Computed values

Zr3GeO8 (P-43m) / PET-OMat-S+D3(BJ) (machine-learned potential) / incompressibility: 223 GPa
Al2Pd (Fm-3m) / DFT-PBEsol / incompressibility: 119 GPa
CuCoRuTa (F-43m) / DFT-PBEsol / incompressibility: 245 GPa
RhIr2V (P4/mmm) / PET-OMAD-S (machine-learned potential) / incompressibility: 300 GPa
ordered Al2Se2.5S0.5 (P1) / DFT-PBEsol / incompressibility: 33 GPa
ZnNb2Hf2 (I4/mmm) / DFT-PBEsol / incompressibility: 135 GPa
AlCuAgTe3 (P1) / SevenNet-l3i5 (machine-learned potential) / incompressibility: 41 GPa
Ni2SrBaSi2 (P4mm) / DFT-r2SCAN / incompressibility: 28 GPa
BeKAs (P-6m2) / PET-MAD-S 1.6+D3(BJ) (machine-learned potential) / incompressibility: 45 GPa
Sn2NiRuNb2 (I-42d) / MACE-MPA-0 (machine-learned potential) / incompressibility: 176 GPa
Hg2Cd2Mg2Te5S (C2) / DFT-r2SCAN / incompressibility: 42 GPa
ScSbSe3 (P21/m) / DFT (LDA) / incompressibility: 36 GPa
Al3Ni2Cu (P4/mmm) / DFT-r2SCAN / incompressibility: 162 GPa
Ba2HFI2 (P-4m2) / DFT-PBEsol / incompressibility: 32 GPa
CaScAu2Ga2 (P-3m1) / DFT-HSE06 / incompressibility: 75 GPa
Bi2TlAl (I-42d) / DFT-PBEsol / incompressibility: 36 GPa
LaSrNaBr6 (P3) / DFT-PBEsol / incompressibility: 34 GPa
RhNi3Mn2Sc2 (Fmmm) / DFT-PBEsol / incompressibility: 149 GPa
TiNbN (P4/nmm) / SevenNet-l3i5 (machine-learned potential) / incompressibility: 183 GPa
InGa2SbAs2 (Cm) / DFT-r2SCAN / incompressibility: 60 GPa
NiMn2Cr (Fm-3m) / DFT (LDA) (remark: doubtful) / incompressibility: 192 GPa
Cu2RhMg (I4/mmm) / DFT-PBEsol / incompressibility: 142 GPa
Ta2Nb2AsP3 (Pmm2) / DFT-PBEsol / incompressibility: 204 GPa
Al2InScN4 (P2/m) / PET-OMAD-S (machine-learned potential) / incompressibility: 219 GPa
Pd7Ti (I4/mmm) / DFT-PBEsol / incompressibility: 203 GPa
Cd3HgS3Se (Pm) / Stillinger-Weber (force field) / incompressibility: 60 GPa
HfGeO4 (hafnium germanate) (C2/m) / DFT-PBEsol / incompressibility: 150 GPa; vs expt.: HfGeO4 (I41/a): bulk modulus 242 GPa
ordered La2Se2.75S0.25 (Pm) / MACE-MPA-0+D3(BJ) (machine-learned potential) / incompressibility: 66 GPa
ZnAg2GeS2Se2 (Fmm2) / DFT-PBEsol / incompressibility: 64 GPa
NbRb2SeBrCl4 (I4mm) / DFT-PBEsol / incompressibility: 13 GPa
Nb2Ta2C3 (R3m) / DFT-PBEsol / incompressibility: 285 GPa
ScRhZnAu (Pmmm) / PET-MAD-S 1.6 (machine-learned potential) / incompressibility: 137 GPa